First-principles data

orthorhombic Li2CuO2 (010) surface [Immm], 7.4 Å film by WC => maximum local spin moment 0.569 μB